Calculations on K2ZrH6 (space group P-62m) with WC yield an atomic volume of 12.5 Å³/atom.